Relaxed structures from a DFT study of interstitial Li at the threading edge (a-type) dislocation in AlN (P63mc)

They can include metastable forms and reference structures, such as a clean host or a free molecule. Learned potentials proposed many of the starting structures, and made any amorphous part.

The defect in the perfect supercell (Al336LiN336, charge -1), relaxed in r2SCAN:
673
Lattice="17.088 -18.8346 0 20.1949 18.8346 0 0 0 9.9566" pbc="T T T"
Al 17.025 -17.064 0.039
Al 18.635 -14.311 0.005
Al 3.16 1.748 0.029
N 17.063 -17.032 1.915
N 15.537 -14.351 1.881
N 18.631 -14.341 1.888
N 21.748 -14.347 1.867
N 10.873 -11.664 1.885
N 13.978 -11.659 1.882
N 17.085 -11.653 1.884
N 20.193 -11.653 1.883
N 23.304 -11.656 1.881
N 9.323 -8.976 1.885
N 12.428 -8.971 1.885
N 15.533 -8.966 1.885
N 18.642 -8.965 1.886
N 21.749 -8.966 1.885
N 24.857 -8.967 1.885
N 7.772 -6.29 1.884
N 10.878 -6.283 1.885
N 13.983 -6.279 1.886
N 17.089 -6.277 1.886
N 20.196 -6.276 1.887
N 23.303 -6.277 1.887
N 26.408 -6.279 1.887
N 29.513 -6.282 1.886
N 6.22 -3.608 1.871
N 9.328 -3.595 1.882
N 12.433 -3.59 1.885
N 15.538 -3.588 1.887
N 18.643 -3.587 1.887
N 21.749 -3.587 1.887
N 24.855 -3.588 1.887
N 27.96 -3.589 1.887
N 31.065 -3.592 1.885
N 1.547 -0.898 1.871
N 4.679 -0.907 1.886
N 7.785 -0.898 1.872
N 10.884 -0.9 1.884
N 13.986 -0.898 1.886
N 17.091 -0.897 1.887
N 20.196 -0.897 1.888
N 23.302 -0.898 1.888
N 26.407 -0.898 1.887
N 29.511 -0.899 1.886
N 32.615 -0.9 1.885
N 35.714 -0.895 1.87
N 3.114 1.803 1.905
N 6.235 1.799 1.891
N 9.327 1.791 1.885
N 12.431 1.791 1.886
N 15.536 1.792 1.887
N 18.642 1.792 1.888
N 21.748 1.792 1.888
N 24.854 1.792 1.888
N 27.96 1.791 1.887
N 31.065 1.791 1.886
N 34.169 1.789 1.887
N 7.769 4.486 1.882
N 10.874 4.482 1.886
N 13.981 4.481 1.887
N 17.087 4.481 1.887
N 20.194 4.482 1.888
N 23.301 4.482 1.888
N 26.407 4.481 1.887
N 29.514 4.481 1.886
N 32.62 4.483 1.883
N 9.321 7.174 1.885
N 12.426 7.172 1.886
N 15.533 7.17 1.887
N 18.64 7.17 1.887
N 21.747 7.171 1.887
N 24.854 7.17 1.887
N 27.962 7.17 1.886
N 10.873 9.864 1.886
N 13.978 9.861 1.886
N 17.085 9.859 1.886
N 20.192 9.858 1.886
N 23.301 9.859 1.886
N 26.41 9.857 1.886
N 18.637 12.546 1.883
N 21.745 12.545 1.884
N 24.859 12.543 1.885
N 15.53 12.55 1.885
N 17.082 15.241 1.882
N 20.193 15.229 1.864
N 23.303 15.211 1.89
Al 3.114 -1.811 2.437
Al 20.185 17.029 2.434
Al 13.979 -15.254 2.468
Al 17.084 -15.25 2.5
Al 20.197 -15.24 2.469
Al 12.426 -12.56 2.474
Al 15.533 -12.555 2.467
Al 21.75 -12.556 2.463
Al 18.64 -12.549 2.48
Al 10.874 -9.869 2.475
Al 13.98 -9.866 2.474
Al 17.087 -9.861 2.475
Al 20.196 -9.863 2.475
Al 23.303 -9.866 2.473
Al 26.408 -9.87 2.475
Al 9.322 -7.18 2.474
Al 12.428 -7.176 2.475
Al 15.534 -7.173 2.475
Al 18.642 -7.173 2.476
Al 21.749 -7.174 2.476
Al 24.856 -7.176 2.475
Al 27.962 -7.178 2.476
Al 4.662 -4.492 2.481
Al 7.769 -4.491 2.47
Al 10.876 -4.487 2.474
Al 13.982 -4.485 2.475
Al 17.089 -4.484 2.476
Al 20.196 -4.484 2.477
Al 23.302 -4.484 2.477
Al 26.409 -4.486 2.476
Al 29.515 -4.488 2.476
Al 6.23 -1.809 2.45
Al 9.324 -1.798 2.471
Al 12.43 -1.796 2.475
Al 15.536 -1.794 2.476
Al 18.642 -1.793 2.477
Al 21.749 -1.794 2.477
Al 24.855 -1.794 2.477
Al 27.961 -1.796 2.476
Al 31.067 -1.798 2.475
Al 34.175 -1.799 2.471
Al 1.551 0.892 2.466
Al 4.677 0.887 2.469
Al 7.769 0.89 2.482
Al 10.873 0.893 2.476
Al 13.98 0.895 2.476
Al 17.088 0.896 2.477
Al 20.195 0.897 2.477
Al 23.301 0.897 2.477
Al 26.408 0.895 2.477
Al 29.514 0.894 2.476
Al 32.62 0.892 2.478
Al 35.722 0.887 2.498
Al 6.216 3.578 2.474
Al 9.317 3.58 2.474
Al 12.425 3.583 2.475
Al 15.533 3.585 2.476
Al 18.64 3.587 2.477
Al 21.748 3.587 2.477
Al 24.854 3.587 2.477
Al 27.961 3.585 2.476
Al 31.068 3.584 2.474
Al 7.767 6.273 2.474
Al 10.872 6.273 2.475
Al 13.979 6.274 2.476
Al 17.087 6.276 2.476
Al 20.194 6.277 2.477
Al 23.301 6.278 2.476
Al 26.407 6.277 2.476
Al 29.514 6.275 2.475
Al 12.426 8.964 2.476
Al 15.533 8.965 2.476
Al 18.641 8.966 2.476
Al 21.748 8.968 2.476
Al 24.854 8.968 2.476
Al 27.962 8.966 2.475
Al 13.98 11.655 2.475
Al 17.087 11.655 2.474
Al 20.195 11.657 2.475
Al 23.302 11.659 2.474
Al 26.409 11.656 2.475
Al 15.534 14.346 2.474
Al 18.643 14.345 2.467
Al 21.75 14.345 2.479
N 3.113 -1.801 4.325
N 6.252 -1.82 4.328
N 20.152 17.012 4.31
N 13.972 -15.251 4.366
N 17.083 -15.243 4.4
N 20.198 -15.208 4.35
N 12.426 -12.559 4.373
N 15.53 -12.548 4.365
N 18.638 -12.544 4.376
N 21.753 -12.539 4.361
N 10.876 -9.871 4.374
N 13.981 -9.864 4.373
N 17.087 -9.859 4.374
N 20.195 -9.858 4.374
N 23.304 -9.859 4.372
N 26.408 -9.868 4.375
N 9.327 -7.184 4.373
N 12.432 -7.178 4.374
N 15.537 -7.173 4.375
N 18.643 -7.171 4.375
N 21.749 -7.171 4.375
N 24.856 -7.173 4.375
N 27.96 -7.178 4.375
N 4.664 -4.487 4.38
N 7.78 -4.499 4.368
N 10.883 -4.491 4.373
N 13.986 -4.486 4.375
N 17.091 -4.483 4.376
N 20.196 -4.483 4.376
N 23.302 -4.483 4.376
N 26.407 -4.485 4.376
N 29.511 -4.489 4.375
N 9.336 -1.802 4.369
N 12.436 -1.797 4.374
N 15.539 -1.794 4.376
N 18.644 -1.793 4.377
N 21.749 -1.794 4.377
N 24.854 -1.794 4.377
N 27.958 -1.796 4.376
N 31.062 -1.798 4.374
N 34.163 -1.8 4.37
N 1.555 0.891 4.354
N 4.653 0.893 4.357
N 7.763 0.89 4.381
N 10.875 0.894 4.375
N 13.982 0.895 4.376
N 17.089 0.896 4.377
N 20.195 0.896 4.377
N 23.301 0.896 4.377
N 26.407 0.895 4.377
N 29.513 0.894 4.376
N 32.621 0.895 4.377
N 35.735 0.894 4.394
N 6.215 3.58 4.373
N 9.321 3.583 4.373
N 12.428 3.584 4.375
N 15.534 3.585 4.376
N 18.641 3.586 4.377
N 21.747 3.586 4.377
N 24.853 3.585 4.377
N 27.959 3.585 4.376
N 31.064 3.584 4.374
N 7.767 6.275 4.374
N 10.873 6.274 4.375
N 13.979 6.274 4.376
N 17.087 6.275 4.376
N 20.194 6.275 4.376
N 23.301 6.275 4.376
N 26.407 6.275 4.376
N 29.514 6.274 4.375
N 12.425 8.964 4.375
N 15.531 8.963 4.375
N 18.64 8.964 4.376
N 21.748 8.965 4.375
N 24.854 8.965 4.375
N 27.962 8.964 4.375
N 13.977 11.654 4.375
N 17.082 11.65 4.373
N 20.194 11.655 4.375
N 23.302 11.656 4.374
N 26.411 11.654 4.375
N 15.527 14.343 4.373
N 18.63 14.336 4.366
N 21.747 14.35 4.379
Al 15.516 -14.344 4.941
Al 21.765 -14.338 4.938
Al 1.528 -0.937 4.886
Al 4.687 -0.924 4.919
Al 3.103 1.814 4.94
Al 17.12 -17.062 5.016
Al 18.644 -14.344 4.964
Al 10.872 -11.662 4.963
Al 13.976 -11.656 4.96
Al 17.083 -11.654 4.962
Al 20.198 -11.655 4.96
Al 23.307 -11.655 4.959
Al 9.321 -8.973 4.964
Al 12.426 -8.969 4.963
Al 15.532 -8.966 4.963
Al 18.641 -8.966 4.963
Al 21.751 -8.966 4.963
Al 24.858 -8.968 4.963
Al 7.77 -6.284 4.963
Al 10.875 -6.281 4.963
Al 13.981 -6.278 4.964
Al 17.088 -6.276 4.965
Al 20.196 -6.277 4.965
Al 23.303 -6.277 4.965
Al 26.409 -6.279 4.965
Al 29.515 -6.282 4.965
Al 6.222 -3.593 4.961
Al 9.324 -3.593 4.96
Al 12.429 -3.589 4.963
Al 15.536 -3.587 4.965
Al 18.642 -3.587 4.965
Al 21.749 -3.587 4.966
Al 24.856 -3.588 4.966
Al 27.962 -3.589 4.965
Al 31.068 -3.591 4.964
Al 7.77 -0.909 4.962
Al 10.877 -0.901 4.963
Al 13.983 -0.898 4.965
Al 17.089 -0.897 4.966
Al 20.195 -0.897 4.966
Al 23.302 -0.897 4.966
Al 26.408 -0.898 4.966
Al 29.514 -0.9 4.965
Al 32.62 -0.902 4.963
Al 35.731 -0.91 4.962
Al 6.187 1.77 4.998
Al 9.31 1.784 4.968
Al 12.423 1.79 4.965
Al 15.533 1.792 4.966
Al 18.641 1.793 4.966
Al 21.748 1.794 4.966
Al 24.855 1.793 4.966
Al 27.962 1.792 4.965
Al 31.07 1.79 4.965
Al 34.184 1.787 4.972
Al 7.763 4.473 4.965
Al 10.869 4.477 4.964
Al 13.978 4.48 4.965
Al 17.086 4.483 4.966
Al 20.194 4.484 4.966
Al 23.301 4.484 4.966
Al 26.407 4.483 4.965
Al 29.513 4.481 4.964
Al 32.618 4.48 4.962
Al 9.319 7.169 4.964
Al 12.425 7.17 4.965
Al 15.532 7.171 4.965
Al 18.641 7.174 4.965
Al 21.748 7.176 4.965
Al 24.854 7.175 4.965
Al 27.96 7.173 4.965
Al 10.873 9.862 4.965
Al 13.979 9.861 4.965
Al 17.086 9.861 4.964
Al 20.195 9.867 4.965
Al 23.301 9.869 4.965
Al 26.407 9.866 4.965
Al 15.533 12.551 4.963
Al 18.639 12.551 4.961
Al 21.75 12.563 4.967
Al 24.855 12.562 4.968
Al 17.087 15.241 4.959
Al 20.188 15.242 4.957
Al 23.305 15.272 4.99
N 1.415 -1.048 6.713
N 15.472 -14.31 6.837
N 21.807 -14.285 6.836
N 4.805 -0.99 6.758
N 3.078 1.957 6.799
N 17.132 -17.023 6.907
N 18.621 -14.322 6.874
N 10.87 -11.663 6.863
N 13.969 -11.648 6.861
N 17.077 -11.645 6.863
N 20.195 -11.648 6.863
N 23.316 -11.638 6.859
N 9.323 -8.978 6.863
N 12.425 -8.968 6.863
N 15.531 -8.963 6.863
N 18.641 -8.962 6.864
N 21.751 -8.962 6.863
N 24.86 -8.962 6.863
N 7.778 -6.298 6.861
N 10.879 -6.285 6.863
N 13.983 -6.278 6.864
N 17.089 -6.276 6.864
N 20.196 -6.275 6.865
N 23.303 -6.276 6.865
N 26.409 -6.277 6.865
N 29.512 -6.282 6.864
N 6.247 -3.628 6.858
N 9.337 -3.599 6.861
N 12.436 -3.591 6.863
N 15.539 -3.587 6.865
N 18.644 -3.586 6.865
N 21.749 -3.586 6.866
N 24.855 -3.587 6.865
N 27.959 -3.589 6.865
N 31.061 -3.592 6.864
N 7.813 -0.911 6.859
N 10.893 -0.901 6.862
N 13.989 -0.898 6.864
N 17.092 -0.897 6.865
N 20.196 -0.897 6.866
N 23.301 -0.897 6.866
N 26.406 -0.898 6.865
N 29.508 -0.899 6.864
N 32.606 -0.9 6.862
N 35.692 -0.903 6.862
N 6.161 1.761 6.887
N 9.313 1.787 6.865
N 12.427 1.791 6.865
N 15.535 1.792 6.865
N 18.642 1.793 6.866
N 21.748 1.793 6.866
N 24.854 1.792 6.866
N 27.96 1.791 6.865
N 31.067 1.791 6.865
N 34.181 1.794 6.87
N 7.769 4.477 6.864
N 10.874 4.48 6.864
N 13.98 4.48 6.865
N 17.087 4.481 6.866
N 20.194 4.482 6.866
N 23.3 4.482 6.866
N 26.406 4.482 6.865
N 29.51 4.481 6.864
N 32.608 4.484 6.862
N 9.321 7.173 6.863
N 12.426 7.171 6.865
N 15.532 7.169 6.865
N 18.64 7.171 6.865
N 21.747 7.172 6.865
N 24.854 7.172 6.865
N 27.96 7.171 6.864
N 10.873 9.863 6.864
N 13.978 9.86 6.864
N 17.083 9.855 6.864
N 20.194 9.862 6.864
N 23.301 9.863 6.865
N 26.409 9.86 6.864
N 15.528 12.548 6.863
N 18.629 12.536 6.861
N 21.75 12.557 6.864
N 24.856 12.554 6.864
N 17.074 15.237 6.86
N 20.162 15.202 6.856
N 23.31 15.288 6.881
Al 16.995 -15.204 7.355
Al 20.275 -15.146 7.361
Al 4.652 -4.461 7.445
Al 6.264 -1.829 7.433
Al 34.16 -1.799 7.45
Al 7.729 0.884 7.445
Al 6.212 3.547 7.445
Al 7.766 6.268 7.449
Al 18.628 14.328 7.45
Al 21.766 14.379 7.442
Al 20.146 16.997 7.427
Al 13.958 -15.253 7.452
Al 12.422 -12.558 7.451
Al 15.519 -12.534 7.451
Al 18.633 -12.536 7.455
Al 21.767 -12.523 7.45
Al 10.873 -9.869 7.453
Al 13.976 -9.859 7.453
Al 17.084 -9.855 7.452
Al 20.196 -9.857 7.451
Al 23.308 -9.856 7.453
Al 26.408 -9.87 7.453
Al 9.325 -7.184 7.453
Al 12.428 -7.176 7.453
Al 15.534 -7.171 7.454
Al 18.642 -7.171 7.454
Al 21.75 -7.171 7.454
Al 24.858 -7.173 7.454
Al 27.961 -7.179 7.454
Al 7.782 -4.504 7.451
Al 10.881 -4.49 7.452
Al 13.984 -4.485 7.454
Al 17.09 -4.483 7.455
Al 20.196 -4.483 7.455
Al 23.302 -4.484 7.455
Al 26.408 -4.485 7.455
Al 29.513 -4.488 7.454
Al 9.341 -1.802 7.451
Al 12.435 -1.796 7.453
Al 15.537 -1.794 7.455
Al 18.643 -1.793 7.455
Al 21.749 -1.793 7.455
Al 24.855 -1.794 7.455
Al 27.96 -1.796 7.455
Al 31.063 -1.798 7.453
Al 3.132 -1.594 7.492
Al 1.89 0.582 7.471
Al 4.446 0.742 7.502
Al 10.865 0.892 7.451
Al 13.979 0.895 7.454
Al 17.087 0.897 7.455
Al 20.195 0.897 7.455
Al 23.301 0.897 7.455
Al 26.408 0.896 7.455
Al 29.516 0.894 7.454
Al 32.628 0.891 7.451
Al 35.775 0.897 7.451
Al 9.316 3.576 7.452
Al 12.424 3.582 7.454
Al 15.533 3.585 7.455
Al 18.64 3.587 7.455
Al 21.747 3.587 7.455
Al 24.854 3.587 7.455
Al 27.959 3.585 7.454
Al 31.062 3.583 7.453
Al 10.871 6.271 7.453
Al 13.978 6.273 7.454
Al 17.087 6.276 7.455
Al 20.194 6.278 7.455
Al 23.301 6.278 7.455
Al 26.406 6.277 7.454
Al 29.512 6.276 7.453
Al 12.426 8.963 7.454
Al 15.532 8.963 7.454
Al 18.642 8.968 7.453
Al 21.749 8.97 7.454
Al 24.854 8.97 7.453
Al 27.96 8.967 7.453
Al 17.083 11.649 7.453
Al 13.978 11.654 7.453
Al 20.199 11.664 7.45
Al 23.302 11.667 7.452
Al 26.407 11.662 7.451
Al 15.529 14.344 7.451
Li 18.61 -16.256 8.412
N 17.103 -15.253 9.312
N 20.162 -15.258 9.311
N 21.744 -12.553 9.349
N 4.673 -4.508 9.347
N 6.234 -1.811 9.343
N 34.163 -1.804 9.35
N 7.785 0.891 9.348
N 6.211 3.591 9.348
N 7.767 6.279 9.35
N 18.632 14.341 9.35
N 21.745 14.332 9.345
N 20.195 17.041 9.338
N 13.983 -15.249 9.353
N 12.427 -12.559 9.351
N 15.535 -12.556 9.351
N 18.639 -12.533 9.355
N 10.877 -9.871 9.353
N 13.982 -9.866 9.353
N 17.086 -9.857 9.352
N 20.196 -9.856 9.351
N 23.302 -9.863 9.353
N 26.408 -9.867 9.353
N 9.328 -7.185 9.353
N 12.432 -7.179 9.353
N 15.536 -7.173 9.353
N 18.643 -7.171 9.354
N 21.749 -7.171 9.354
N 24.855 -7.174 9.354
N 27.96 -7.178 9.354
N 7.783 -4.5 9.351
N 10.884 -4.492 9.352
N 13.987 -4.486 9.353
N 17.091 -4.483 9.354
N 20.196 -4.483 9.354
N 23.302 -4.483 9.354
N 26.407 -4.486 9.354
N 29.511 -4.489 9.354
N 3.125 -1.854 9.43
N 9.338 -1.804 9.351
N 12.437 -1.797 9.353
N 15.54 -1.795 9.354
N 18.644 -1.793 9.355
N 21.749 -1.794 9.355
N 24.854 -1.795 9.355
N 27.958 -1.796 9.354
N 31.061 -1.799 9.354
N 4.708 0.895 9.422
N 10.882 0.893 9.352
N 13.985 0.895 9.354
N 17.09 0.896 9.355
N 20.195 0.896 9.355
N 23.301 0.896 9.355
N 26.406 0.895 9.355
N 29.51 0.894 9.354
N 32.612 0.892 9.352
N 35.705 0.888 9.356
N 1.524 0.953 9.41
N 9.321 3.585 9.354
N 12.428 3.585 9.354
N 15.535 3.585 9.355
N 18.641 3.586 9.355
N 21.747 3.585 9.355
N 24.854 3.585 9.355
N 27.96 3.585 9.354
N 31.067 3.584 9.354
N 10.873 6.275 9.353
N 13.979 6.274 9.354
N 17.087 6.275 9.354
N 20.194 6.275 9.355
N 23.301 6.275 9.354
N 26.408 6.274 9.354
N 29.515 6.274 9.353
N 12.425 8.965 9.354
N 15.531 8.963 9.354
N 18.639 8.963 9.353
N 21.747 8.963 9.354
N 24.855 8.963 9.354
N 27.964 8.962 9.353
N 26.415 11.647 9.351
N 13.976 11.654 9.353
N 17.082 11.652 9.353
N 20.19 11.65 9.351
N 23.302 11.65 9.354
N 15.526 14.342 9.352
Al 15.544 -14.356 9.933
Al 21.74 -14.362 9.924
Al 10.873 -11.663 9.942
Al 13.978 -11.661 9.941
Al 23.303 -11.662 9.94
Al 17.083 -11.648 9.943
Al 20.198 -11.649 9.942
Al 9.321 -8.974 9.942
Al 12.427 -8.97 9.942
Al 15.532 -8.965 9.942
Al 18.642 -8.964 9.943
Al 21.75 -8.966 9.942
Al 24.856 -8.97 9.943
Al 7.77 -6.286 9.941
Al 10.876 -6.282 9.942
Al 13.981 -6.278 9.943
Al 17.088 -6.276 9.943
Al 20.196 -6.276 9.943
Al 23.303 -6.277 9.943
Al 26.409 -6.28 9.944
Al 29.515 -6.282 9.943
Al 6.216 -3.6 9.93
Al 9.325 -3.594 9.94
Al 12.43 -3.59 9.942
Al 15.536 -3.587 9.943
Al 18.642 -3.587 9.944
Al 21.749 -3.587 9.944
Al 24.856 -3.588 9.944
Al 27.961 -3.59 9.944
Al 31.067 -3.592 9.942
Al 1.586 -0.892 9.919
Al 4.666 -0.915 9.942
Al 7.774 -0.902 9.931
Al 10.878 -0.901 9.942
Al 13.983 -0.898 9.943
Al 17.089 -0.897 9.944
Al 20.195 -0.897 9.945
Al 23.302 -0.897 9.945
Al 26.408 -0.898 9.944
Al 29.514 -0.9 9.943
Al 32.62 -0.903 9.942
Al 35.727 -0.908 9.929
Al 6.238 1.789 9.943
Al 9.323 1.785 9.939
Al 12.427 1.79 9.942
Al 15.534 1.792 9.944
Al 18.641 1.793 9.944
Al 21.748 1.793 9.945
Al 24.854 1.793 9.944
Al 27.961 1.791 9.944
Al 31.066 1.789 9.943
Al 34.165 1.783 9.942
Al 7.762 4.481 9.938
Al 10.87 4.479 9.942
Al 13.978 4.481 9.943
Al 17.087 4.482 9.944
Al 20.194 4.484 9.944
Al 23.301 4.484 9.944
Al 26.408 4.483 9.944
Al 29.515 4.481 9.943
Al 32.623 4.481 9.941
Al 9.319 7.171 9.941
Al 12.425 7.17 9.943
Al 15.532 7.171 9.944
Al 18.64 7.173 9.943
Al 21.747 7.174 9.944
Al 24.854 7.174 9.943
Al 27.961 7.172 9.943
Al 10.873 9.862 9.943
Al 13.979 9.861 9.943
Al 17.086 9.861 9.943
Al 20.194 9.864 9.942
Al 23.301 9.865 9.943
Al 26.41 9.862 9.942
Al 24.86 12.549 9.939
Al 15.533 12.551 9.942
Al 18.641 12.552 9.94
Al 21.746 12.553 9.938
Al 17.086 15.24 9.939
Al 20.203 15.241 9.924
Al 23.309 15.211 9.945
